r²SCAN run on AgLuOTe (No. 129) finished: energy of formation = -1.95 eV per atom
r²SCAN+U run on Rh3CoNa4O8 (No. 166) finished: electron density of states mass = 3.7 m_e, effective density of conduction states at 300 K = 1.8e+20 per cm³, distance to the next conduction band = 0.21 eV, hole mass = 4.1 m_e, hole density of states mass = 7.4 m_e, effective density of valence states at 300 K = 5e+20 per cm³